DFT results

Compound; Space group; Method; Result
MgV2Ir3Sb3; Cc; r2SCAN; "mean Mg Bader volume 5.7 Å3; mean V Bader volume 11.0 Å3; mean Ir Bader volume 24.8 Å3; mean Sb Bader volume 22.7 Å3"
NbO₂; C2/m; r2SCAN; "mean Nb Bader volume 10.9 Å3; mean O Bader volume 14.5 Å3"
Ca₂MgGa₂; C2/m; r2SCAN; "mean Ca Bader volume 16.4 Å3; mean Mg Bader volume 10.0 Å3; mean Ga Bader volume 41.9 Å3"
pharmacolite (CaHAsO₄·2H₂O); -; r2SCAN+rVV10; "mean Ca Bader volume 11.7 Å3; mean H Bader volume 1.7 Å3; mean As Bader volume 7.7 Å3; mean O Bader volume 16.4 Å3"
CsZn₂AsH₂; Cmcm; r2SCAN; "mean Cs Bader volume 41.8 Å3; mean Zn Bader volume 14.7 Å3; mean As Bader volume 38.6 Å3; mean H Bader volume 12.4 Å3"
CaY₂ZrAs₄; P2/m; r2SCAN; "mean Ca Bader volume 13.1 Å3; mean Y Bader volume 15.6 Å3; mean Zr Bader volume 15.1 Å3; mean As Bader volume 32.6 Å3"
TlSn₂Cl₆; C2/m; r2SCAN+rVV10; "mean Tl Bader volume 31.1 Å3; mean Sn Bader volume 22.1 Å3; mean Cl Bader volume 32.6 Å3"
Na2MnRh2S6; C2/m; r2SCAN; "mean Na Bader volume 9.4 Å3; mean Mn Bader volume 9.3 Å3; mean Rh Bader volume 14.0 Å3; mean S Bader volume 25.4 Å3"
Cs₃Np₂OCl₁₀; C2/m; r2SCAN+U; "mean Cs Bader volume 39.0 Å3; mean Np Bader volume 17.5 Å3; mean O Bader volume 17.5 Å3; mean Cl Bader volume 34.9 Å3"
SrY2Pd3; P4/mmm; r2SCAN; "mean Sr Bader volume 19.8 Å3; mean Y Bader volume 15.4 Å3; mean Pd Bader volume 28.8 Å3"
CuPt4S8; R-3m; r2SCAN; "mean Cu Bader volume 12.1 Å3; mean Pt Bader volume 16.0 Å3; mean S Bader volume 21.5 Å3"
C₄H₄N₈; P2₁/c; r2SCAN+rVV10; "mean C Bader volume 9.9 Å3; mean H Bader volume 5.5 Å3; mean N Bader volume 12.2 Å3"
CaZnAl; Imm2; r2SCAN; "mean Ca Bader volume 14.6 Å3; mean Zn Bader volume 27.0 Å3; mean Al Bader volume 23.2 Å3"
Hf₃NiAl₃Ge₂; P6̄2m; r2SCAN; "mean Hf Bader volume 15.1 Å3; mean Ni Bader volume 24.0 Å3; mean Al Bader volume 9.3 Å3; mean Ge Bader volume 25.4 Å3"
Ca₂SnN; P2₁/m; r2SCAN; "mean Ca Bader volume 14.3 Å3; mean Sn Bader volume 42.1 Å3; mean N Bader volume 20.8 Å3"
K₈(H₆TeO₆)(P₈O₂₄)·2H₂O; P1̄; r2SCAN; "mean K Bader volume 20.1 Å3; mean H Bader volume 1.8 Å3; mean P Bader volume 3.0 Å3; mean Te Bader volume 8.5 Å3; mean O Bader volume 17.6 Å3"
C₁₇H₁₂Br₂S₅; P1̄; r2SCAN+rVV10; "mean C Bader volume 10.6 Å3; mean H Bader volume 6.6 Å3; mean S Bader volume 26.3 Å3; mean Br Bader volume 35.9 Å3"
Pa₂TeO₈; C2/m; r2SCAN; "mean Pa Bader volume 15.0 Å3; mean Te Bader volume 8.3 Å3; mean O Bader volume 13.0 Å3"
Sc2Ni6Al; P-3m1; r2SCAN; "mean Sc Bader volume 10.5 Å3; mean Ni Bader volume 15.2 Å3; mean Al Bader volume 6.8 Å3"
In2Te2Se; I41md; r2SCAN+rVV10; "mean In Bader volume 23.9 Å3; mean Te Bader volume 45.9 Å3; mean Se Bader volume 48.0 Å3"
TaPd₅P; P4/mmm; r2SCAN; "mean Ta Bader volume 13.2 Å3; mean Pd Bader volume 16.0 Å3; mean P Bader volume 13.4 Å3"
YSc₂Ag₃; P4/mmm; r2SCAN; "mean Y Bader volume 17.1 Å3; mean Sc Bader volume 12.2 Å3; mean Ag Bader volume 28.5 Å3"
Na₂O₂; P6̄2m; r2SCAN; "mean Na Bader volume 8.3 Å3; mean O Bader volume 16.0 Å3"
FrScF₄; Cmcm; r2SCAN; "mean Fr Bader volume 39.5 Å3; mean Sc Bader volume 8.2 Å3; mean F Bader volume 16.8 Å3"
Ta₂PtSe₄S₂; C2/m; r2SCAN+rVV10; "mean Pt Bader volume 19.8 Å3; mean Ta Bader volume 12.6 Å3; mean Se Bader volume 25.2 Å3; mean S Bader volume 22.7 Å3"
CsLi₂Cd₂Cl₇; I4/mmm; r2SCAN+rVV10; "mean Cs Bader volume 37.1 Å3; mean Li Bader volume 3.8 Å3; mean Cd Bader volume 15.3 Å3; mean Cl Bader volume 29.8 Å3"
Pd₁₄AuTe; Amm2; r2SCAN; "mean Pd Bader volume 15.3 Å3; mean Au Bader volume 17.0 Å3; mean Te Bader volume 17.5 Å3"
PtTi₃Se₆; R3̄; r2SCAN; "mean Pt Bader volume 18.8 Å3; mean Ti Bader volume 9.8 Å3; mean Se Bader volume 25.9 Å3"
Cs2LiAlBi2; Ibam; r2SCAN+rVV10; "mean Cs Bader volume 42.0 Å3; mean Li Bader volume 4.5 Å3; mean Al Bader volume 13.8 Å3; mean Bi Bader volume 56.9 Å3"
LaCuZn₃; Cmcm; r2SCAN; "mean La Bader volume 22.8 Å3; mean Cu Bader volume 17.9 Å3; mean Zn Bader volume 17.7 Å3"
Mg3In; R-3m; r2SCAN; "mean Mg Bader volume 10.8 Å3; mean In Bader volume 56.4 Å3"
Fe₃Co₄; Cm; r2SCAN; "mean Fe Bader volume 11.0 Å3; mean Co Bader volume 11.5 Å3"